Simulation summary

the (210) Sc2SbS surface (space group Pnma) was studied in r²SCAN+rVV10, where its γ_surf equals 1.1 J m-2.